1T-HfSe2 (space group P-3m1), Mo substituting for Hf, 1 in 9 | GGA-PBEsol (remark: doubtful: the run may have ended in a false, metastable or unconverged electronic or spin state) | net spin moment of the cell: 0.038 μB | largest spin moment on one atom: 0.044 μB
wurtzite-derived zinc silicon nitride, antimony at the zinc position, sublattice concentration 1/8 | r2SCAN+D4 | net spin moment of the cell: 1 μB | largest spin moment on one atom: 0.185 μB
Ba₂TiSnO₆ (space group Fm3̄m), nitrogen at the oxygen position, sublattice concentration 1/24 | GGA-PBEsol | net spin moment of the cell: 1 μB | largest spin moment on one atom: 0.553 μB
3C-carborundum, vanadium at the silicon position, 3.7% V-doped | TM | net spin moment of the cell: 0.959 μB | largest spin moment on one atom: 0.824 μB
spinel Sc₂ZnO₄, indium at the zinc position, sublattice concentration 1/4 | HSE06 (remark: doubtful) | net spin moment of the cell: 0.500 μB | largest spin moment on one atom: 0.102 μB
antifluorite magnesium methanide, rhodium at the magnesium position, 3.85% Rh-doped | EV93 (remark: doubtful: the cell's symmetry or starting geometry may have kept it from a lower structure) | net spin moment of the cell: 2.997 μB | largest spin moment on one atom: 1.136 μB
MgO8Cl2 (space group P21/c), F substituting for O (site 4 of 4), 1 in 32 | r2SCAN+rVV10 | net spin moment of the cell: 1 μB | largest spin moment on one atom: 0.240 μB
Ti₂OF₅ (space group Imm2), niobium at the titanium position, sublattice concentration 1/8 | HSE06 | net spin moment of the cell: 5 μB
wurtzite-derived beryllium silicon nitride, manganese at the silicon position, sublattice concentration 1/8 | PBEsol+SOC | net spin moment of the cell: 2.998 μB | largest spin moment on one atom: 2.561 μB | largest orbital moment on one atom, in size: 0.030 μB
GaPO2S2 (space group P1), Sb substituting for S (site 1 of 2), 1 in 12 | r²SCAN | net spin moment of the cell: 1 μB | largest spin moment on one atom: 0.330 μB
Ga₆N₄PAs (space group P3m1), neutral gallium monovacancy (site 1 of 6), 36-atom supercell | B1WC (remark: doubtful: the moment doesn't fit the electron count, so bands are partly filled on this k-mesh) | net spin moment of the cell: 1.49 μB | largest spin moment on one atom: 0.346 μB
indium gallium zinc oxide (space group R3m), rhodium at the gallium position, sublattice concentration 1/4 | GGA-PBEsol | net spin moment of the cell: 2 μB | largest spin moment on one atom: 1.149 μB